Simulation summary

r²SCAN run on ErCrB4 (space group Pbam) finished: electric field gradient (EFG) Vzz at chromium nuclei = 2.29 ×10²¹ V/m², ηQ(Cr) = 0.64, absolute value of eQV_zz/h at the chromium nucleus = 8.32 MHz, maximum chromium nuclear quadrupole resonance (NQR) frequency = 4.43 MHz
r²SCAN run on Sc8FeCo2 (space group C2/m) finished: plasma frequency ωp = 1.70 eV, root-mean-square Fermi velocity = 1.41 ×10⁵ m/s, bulk resistivity × electron mean free path = 25.8 ×10⁻¹⁶ Ω m², minimum plasma frequency = 1.10 eV, plasma frequency along the direction where it is highest = 2.38 eV, ρλ product along the best axis = 14.0 ×10⁻¹⁶ Ω m²
r²SCAN run on cubic stannic oxide (space group Pa-3) finished: average Bader charge of Sn = 2.60 e, average Bader charge of O = -1.30 e
r²SCAN run on TaVB (space group Pnma) finished: density of states at the Fermi level = 0.54 per eV per atom
HSE06 run on wurtz-stannite Ag2CdSnS4 finished: theoretical E_gap = 1.4 eV
r²SCAN run on Zr2Pd4Al3 (space group C2/m) finished: per-atom electron population of the occupied Zr(4d) states = 2.9, zirconium 4d band centre (filled states only, Fermi level at zero) = -2.66 eV, per-atom electron population of the occupied Pd(4d) states = 9.2, palladium 4d band centre (filled states only, Fermi level at zero) = -3.84 eV, per-atom electron population of the occupied Al(3p) states = 2.3, aluminum 3p band centre (filled states only, Fermi level at zero) = -3.20 eV
r2SCAN+rVV10 run on RbScSnBr6 (space group P312) finished: me* = 34.00 m_0
r²SCAN run on Sc4AgIn3 (space group P4/mmm) finished: interband contribution to ε2 at 3 eV = 11, interband contribution to ε2 at 5 eV = 11
r²SCAN run on YRhPd2Ga4 (space group R-3m) finished: formation energy per atom = -0.7 eV per atom
r2SCAN+U run on Cs3Pu4Br12 (space group Im-3) finished: absolute value of eQV_zz/h at the bromine nucleus = 74.5 MHz, maximum bromine nuclear quadrupole resonance (NQR) frequency = 37.4 MHz
HSE06 run on NaAl11O17 (space group R3m) finished: theoretical direct band gap = 6.41 eV, theoretical energy gap including spin-orbit interaction = 6.36 eV; vs observed: NaAl11O17 (β-alumina, P63/mmc): band gap = 6.0 eV
r²SCAN run on holmium (space group R-3m) finished: per-atom electron population of the occupied Ho(5d) states = 2.1, holmium 5d band centre (filled states only, Fermi level at zero) = -1.08 eV
r2SCAN+U run on LiWSb2O8 (space group Cmmm) finished: formation energy per atom = -1.9 eV per atom
r2SCAN+rVV10 run on Sr2GaSnN (space group P21/m) finished: electric field gradient (EFG) Vzz at nitrogen nuclei = -2.08 ×10²¹ V/m², ηQ(N) = 0.66, absolute value of eQV_zz/h at the nitrogen nucleus = 1.03 MHz, maximum nitrogen nuclear quadrupole resonance (NQR) frequency = 0.939 MHz
r²SCAN run on Sr4Ag3Ga (space group Pmm2) finished: strontium 4d density of states at the Fermi energy per eV per strontium atom = 0.67, silver 4d density of states at the Fermi energy per eV per silver atom = 0.032, gallium 4s density of states at the Fermi energy per eV per gallium atom = 0.024, gallium 4p density of states at the Fermi energy per eV per gallium atom = 1.12
r2SCAN+rVV10 run on Ba3Ce2ThBi6 (space group C2/m) finished: barium 5d density of states at the Fermi energy per eV per barium atom = 0.099, cerium 5d density of states at the Fermi energy per eV per cerium atom = 0.036, cerium 4f density of states at the Fermi energy per eV per cerium atom = 0.90, thorium 6d density of states at the Fermi energy per eV per thorium atom = 0.036, thorium 5f density of states at the Fermi energy per eV per thorium atom = 0.099, bismuth 6s density of states at the Fermi energy per eV per bismuth atom = 0.003